1. Ni5Ce2B4 in C2/m, monoclinic, (110) face, B termination above Ni: r2SCAN meta-GGA on-site magnetic moment μ of the outermost Ce atoms 0.87 μB
2. samsonite (MnAg4Sb2S6), (001) face, S termination above Sb: r2SCAN meta-GGA on-site magnetic moment μ of the outermost Mn atoms 4.38 μB
3. C8H10Cl2MnN4O2 in C2/c, monoclinic, (110) face, Cl termination above a half-occupied layer of H and H: r²SCAN+rVV10 on-site magnetic moment μ of the outermost Mn atoms 4.22 μB
4. Zr2Fe in I4/mcm, (101) surface, ending in Zr over Fe: r2SCAN meta-GGA on-site magnetic moment μ of the outermost Fe atoms 2.41 μB